DFT results

[rev-vdW-DF2] ZrMoSe2Te2 (Cm), sheet, 1 layer: work function Φ = 4.99 eV
[DFT-PBE] silver subfluoride (Ag2F) (P-3m1), (11-20) surface, 7.6 Å film: work function Φ = 4.40 eV
[PBE+D3(BJ)] Sb2Se2Te (R3m), neutral Sb interstitial, 35-atom cell: greatest distance moved by any host atom = 0.817 Å
[DFT-PBE] ZrSnS4 (zirconium tin sulfide) (Imma): calculated electronic band gap = 0.29 eV
[hybrid DFT (HSE06)] C4Si (R-3m): calculated lowest direct bandgap = 3.964 eV
[DFT (LDA)] SnSi4 (C2/m), Ga substituting for Si (site 4 of 4), 1 in 24: calculated HOMO-LUMO energy gap ΔE_HL = 0.000 eV
[DFT (r2SCAN)] TaNb2N3 (tantalum niobium nitride) (Cm), (010) facet, 7.3 Å thin film: near-Fermi-level density of states (DOS, window half-width ≈ 0.2 eV) = 0.502 states/eV per atom
[TPSS] Ga2AlAs3 (P1), neutral Al vacancy (site 1 of 2), 24-atom cell, from the pure elements (remark: doubtful: it includes the strain energy of another functional's geometry): formation energy = 3.59 eV
[PET-OMat-S (machine-learned potential)] M'-TaYO4, neutral Ta vacancy, supercell size: 24 atoms, reference: pure elements: formation energy = 17.06 eV
[DFT-PBEsol] Ta2AsP, (11-20) film, about 10 Å thick, with Si for the outermost As: work function Φ = 4.33 eV
[DFT-PBEsol] B2 NiAl (Pm-3m), (110) surface, 6.1 Å film: mean distance to the closest neighbouring atom = 2.434 Å, separation of the film's two opposite outermost atomic planes = 4.231 Å, shortest interatomic distance d_min = 2.384 Å
[PW91] HfSeTe, P incorporated on the Se sublattice in a sheet, doped with 25% phosphorus, biaxially strained in-plane by +2.4%: work function Φ = 5.64 eV
[DFT-PBEsol] AuAlO2 (gold aluminum oxide) (R-3m), (11-20) facet, 8.7 Å thin film: mean distance to the closest neighbouring atom = 1.901 Å, separation of the film's two opposite outermost atomic planes = 7.355 Å, shortest interatomic distance d_min = 1.780 Å
[PBE+D3(BJ)] BiTeI (P6_3mc), 2D sheet, 2L: calculated electronic band gap = 1.22 eV [expt.: bulk BiTeI (P3m1): optical gap 0.46 eV (light polarised E parallel to c, possibly direct transition)]
[MACE-MPA-0 (machine-learned potential)] Co2ZrSi2 (cobalt zirconium silicide) (I4/mmm), (100) facet, 3.7 Å thin film: surface energy γ = 2.30 J m-2
[PBE+D3(BJ)] hexagonal Lu2O3(0001) surface, 11.5 Å thin film: CBM depth below vacuum = 2.79 eV [expt.: Lu2O3 (Ia-3): electron affinity 2 eV]